Computed values

α-Al2O3 (R-3c), C on Al's site next to La on Al's site, in its lowest form at each charge by r2SCAN (remark: the supercell may bias an open shell's anisotropy; not checked against measurements) -> dΔE_f/dε for (001) in-plane biaxial strain (positive in tension), q = +2, εF = 0 at the VBM -277 meV/%, lowest slope of formation energy vs. tensile strain among defect orientations, uniaxial stress along [100], charge +2, Fermi level at the valence band maximum -137 meV/%, maximum strain derivative of the defect formation energy over orientations, uniaxial tension along [100], charge state +2, Fermi level at the VBM -41 meV/%
rutile germanium dioxide, substitutional Nb impurity at the Ge site, global-minimum configuration found for each charge state by r2SCAN (remark: the supercell may bias an open shell's anisotropy; not checked against measurements) -> dE_f/dε for biaxial strain in the (001) plane, tension positive, q = 0 -90 meV/%, strain derivative of the defect formation energy under uniaxial tension along [100], charge state 0 -24 meV/%
MgO (Fm-3m), Ga on Mg's site next to a vacancy of O, in its lowest form at each charge by DD-r2SCAN (remark: the supercell may bias an open shell's anisotropy; not checked against measurements) -> lowest (most negative or least positive) strain derivative of the formation energy among defect orientations, (001) biaxial tension, q = 0 -134 meV/%, largest (most positive or least negative) strain derivative of the formation energy among defect orientations, (001) biaxial tension, q = 0 -84 meV/%, strain derivative of the defect formation energy for uniaxial stress along [110] (tensile strain positive), charge state 0, minimum over defect orientations -63 meV/%, dE_f/dε for uniaxial stress ∥ [110] (ε > 0 in tension, q = 0, max. over orientations) -39 meV/%
quartz (silica) (P3₂21), K at an interstitial site neighboring a substitutional Mg impurity at the Si site, global-minimum configuration found for each charge state by r2SCAN (remark: the supercell may bias an open shell's anisotropy; depends on the cell's size; not checked against measurements) -> dE_f/dε for biaxial strain in the (001) plane, tension positive, q = 0 -238 meV/%, strain derivative of the defect formation energy for uniaxial stress along [100] (tensile strain positive), charge state 0, minimum over defect orientations -171 meV/%, dE_f/dε for uniaxial stress ∥ [100] (ε > 0 in tension, q = 0, max. over orientations) -30 meV/%
rutile tin dioxide, substitutional Tc impurity at the Sn site, global-minimum configuration found for each charge state by HSE06 (remark: the supercell may bias an open shell's anisotropy; not checked against measurements) -> dE_f/dε for biaxial strain in the (001) plane, tension positive, q = 0 46 meV/%, strain derivative of the defect formation energy under uniaxial tension along [100], charge state 0 10 meV/%
beta-silicon nitride, substitutional Hf impurity at the Si site neighboring a substitutional C impurity at the Si site, global-minimum configuration found for each charge state by DD-r2SCAN (remark: the supercell may bias an open shell's anisotropy; not checked against measurements) -> dΔE_f/dε for (001) in-plane biaxial strain (positive in tension), q = -1, εF = 0 at the VBM -283 meV/%, lowest slope of formation energy vs. tensile strain among defect orientations, uniaxial stress along [100], charge -1, Fermi level at the valence band maximum -301 meV/%, maximum strain derivative of the defect formation energy over orientations, uniaxial tension along [100], charge state -1, Fermi level at the VBM 59 meV/%
cubic yttrium oxide (Ia-3), substitutional N impurity at the O site neighboring a substitutional N impurity at the O site, global-minimum configuration found for each charge state by r2SCAN (remark: the supercell may bias an open shell's anisotropy; not checked against measurements) -> (dE_f/dε_∥)_min over orientations, (001) biaxial strain, tension positive, q = +2, EF = E_VBM -125 meV/%, biaxial strain coefficient of the defect formation energy ((001) plane, tensile positive), highest value over all orientations, charge state +2, Fermi energy at the valence-band edge 41 meV/%, lowest slope of formation energy vs. tensile strain among defect orientations, uniaxial stress along [110], charge +2, Fermi level at the valence band maximum -50 meV/%, maximum strain derivative of the defect formation energy over orientations, uniaxial tension along [110], charge state +2, Fermi level at the VBM 51 meV/%
monoclinic ZrO2 (P21/c), Nb on Zr's site next to Sr on Zr's site, in its lowest form at each charge by HSE06 (remark: the pair may not be bound; the supercell may bias an open shell's anisotropy; not checked against measurements) -> dΔE_f/dε for (001) in-plane biaxial strain (positive in tension), q = -3, εF = 0 at the VBM -381 meV/%, strain derivative of the defect formation energy under uniaxial tension along [100], charge state -3, Fermi level at the VBM -187 meV/%